DFT results

[r2SCAN meta-GGA] monoclinic HfO2 (P21/c, monoclinic), bromine at the oxygen position (BrO), at the O site with 3 Hf neighbors (average distance 2.08 Å), spin moment 0 μB in the +5 charge state and 1 μB in the +4 charge state (remark: it has rearranged away from the named sites; one charge is never the lowest (negative U); an unsure charge correction; one charge would lose its carrier to a band; the host itself traps this carrier about as well; this method missed its lab check): (+5/+4) charge transition level above the VBM = -0.61 eV, (+5/+4) charge transition level below the CBM = 5.19 eV
[r2SCAN-D4/SMD//B3LYP-D4] HCl-assisted H2O2 oxidation of the Si-Si bond of the Si model cluster SiH(SiH3)2-SiH3 in aqueous solution, 3 more explicit waters, c(etchant) = 1 mol/L, etchant preassembled, oxidation in one step (remark: this method missed its lab check): Gibbs energy of activation at 25 °C taken as the largest increase from the reactants or any preceding minimum = 91.9 kJ/mol, log10(k_Eyring/s⁻¹) per bond at 25 °C with 1 mol/L pre-associated etchant = -3.3
[optB88-vdW//rev-vdW-DF2] reaction MoH2(Cp)* → MoH2* + (Cp)* on Mo(111) (remark: the same calculation in rev-vdW-DF2 missed its lab check): forward activation barrier from the adsorbed reactant = 0.90 eV
[ωB97M-V//ωB97X-D3(BJ)] the gas-phase dissociative ionization e⁻ + GeF3(NH2) → GeF2(NH2) + F⁺ + 2 e⁻ (remark: not checked against measurements): thermochemical threshold at 0 K = 22.74 eV